First-principles data

A Zn atom (neighbours O at 1.88, 1.99 and 2.00 Å; H at 1.68 Å; nearest metal Zn at 2.80 Å; 1.68 Å from the defect) at an O vacancy with two H 4.3 Å away (charge 0; as two H on metals; the missing O was bonded to 4 In; the metals nearest to the vacant site are In at 2.2 Å, In at 2.7 Å, In at 2.7 Å, In at 2.9 Å and Zn at 3.0 Å) in indium zinc oxide (amorphous, 1 In per 2 Zn) was studied in r2SCAN (remark: such values missed their lab check; a learned potential made the glass; includes a lasting rearrangement of the glass), where its C_Q(⁶⁷Zn) equals -11.0 MHz and its EFG asymmetry parameter η equals 0.84.

Within r2SCAN, a Zn atom (bonded to 4 O; to 5 O without the defect; 2.29 Å from the defect) at an O vacancy holding one H (charge +1; as H on metal; the missing O was bonded to 5 Zn; nearest metals Zn at 1.9 Å, Zn at 2.3 Å, Zn at 2.3 Å, Zn at 2.4 Å and Zn at 2.7 Å) in gallium zinc oxide (amorphous, 1 Ga per 5 Zn) (remark: such values missed their lab check; a learned potential made the glass) is found to have a C_Q(⁶⁷Zn) of -21.2 MHz and an EFG asymmetry parameter η of 0.56.

A Zn atom (bonded to 5 O; 3.80 Å from the defect) at interstitial H (charge -1; as a hydroxyl; nearest metals Zn at 2.4 Å, Zn at 2.4 Å, Zn at 2.4 Å, Zn at 2.7 Å and Ga at 2.9 Å) in amorphous Ga-Zn oxide (Ga:Zn = 1:2) was studied in LAK on r2SCAN geometries (remark: such values missed their lab check; a learned potential made the glass; it may ionize in a larger cell; metals trap two of the electrons, and in HSE06 such forms are almost never as stable as charge +1; includes a lasting rearrangement of the glass), where its C_Q(⁶⁷Zn) equals 14.0 MHz.

Within LAK on r2SCAN geometries, a Zn atom (bonded to 4 O; 3.60 Å from the defect) at an O vacancy (charge 0; the missing O was bonded to 4 Zn; nearest metals Zn at 1.2 Å, Zn at 1.5 Å, Zn at 2.6 Å, Zn at 3.0 Å and Zn at 3.0 Å) in indium zinc oxide (amorphous, 1 In per 3 Zn) (remark: such values missed their lab check; a learned potential made the glass; it may ionize in a larger cell; includes a lasting rearrangement of the glass) is found to have a C_Q(⁶⁷Zn) of 16.9 MHz.

A Zn atom (bonded to 4 O; 3.93 Å from the defect) at interstitial H (charge -1; as H on metal; nearest metals Zn at 1.7 Å, Zn at 1.7 Å, Zn at 1.9 Å, Zn at 3.1 Å and Zn at 3.2 Å) in amorphous In-Zn oxide (In:Zn = 1:5) was studied in HSE06 on r2SCAN geometries (remark: such values missed their lab check; a learned potential made the glass; usually not the lowest form at this charge), where its C_Q(⁶⁷Zn) equals 30.9 MHz.

A Zn atom (bonded to 4 O; 3.07 Å from the defect) at interstitial H (charge -1; as H on metal; nearest metals Zn at 1.6 Å, Zn at 1.8 Å, Ga at 2.5 Å, Zn at 3.1 Å and Zn at 3.3 Å) in amorphous 1:3:6 indium-gallium-zinc oxide was studied in r2SCAN (remark: such values missed their lab check; a learned potential made the glass; usually not the lowest form at this charge), where its C_Q(⁶⁷Zn) equals 23.6 MHz and its EFG asymmetry parameter η equals 0.44.